First-principles data

Q: What does r²SCAN give for a (121)-oriented tetragonal Sr2PtTiO6 surface in I4/m?
A: The surface energy per unit area is 1.46 J m-2.

Q: What does r2SCAN+D4 give for a (12-31)-oriented hexagonal Nd3GaC3 surface in P63/m?
A: The surface energy per unit area is 1.32 J m-2.

Task: estimate the r²SCAN result for a (110)-oriented monoclinic Zn16Si7CO40 surface in Cm.
Answer: surface energy per unit area 0.80 J m-2

Task: estimate the r²SCAN result for a (121)-oriented tetragonal Cu4SiP8 surface in I41/a.
Answer: surface energy per unit area 0.82 J m-2

Q: What does r²SCAN give for a (123)-oriented tetragonal AgCuHgSnTe4 surface in I-4?
A: The surface energy per unit area is 0.33 J m-2.

Q: What does r²SCAN give for a (101)-oriented orthorhombic Hf24MnSi15 surface in Imm2?
A: The surface energy per unit area is 2.29 J m-2.

Task: estimate the r²SCAN result for a (310)-oriented monoclinic HgZn31O16Se16 surface in C2.
Answer: surface energy per unit area 0.61 J m-2

Task: estimate the r2SCAN+rVV10 result for a (121)-oriented tetragonal PtS surface in P42/m.
Answer: surface energy per unit area 1.33 J m-2

Task: estimate the r2SCAN+rVV10 result for a (10-17)-oriented rhombohedral Bi4Te5S surface in R-3m.
Answer: surface energy per unit area 0.47 J m-2

Q: What does r2SCAN+rVV10 give for a (010)-oriented orthorhombic KZnScTe3 surface in Cmcm?
A: The surface energy per unit area is 0.31 J m-2.

Q: What does r²SCAN give for a (102)-oriented t-ZrO2 surface?
A: The surface energy per unit area is 1.46 J m-2.
In experiments on ZrO2 (tetragonal, P42/nmc), the mean surface energy is 0.9 J/m² (nanostructure, surface enthalpy, nanocrystalline samples, area from XRD crystallite size, oxide melt solution calorimetry).

Q: What does r2SCAN+rVV10 give for a (110)-oriented cubic Hf3Zn3O surface in Fd-3m?
A: The surface energy per unit area is 2.04 J m-2.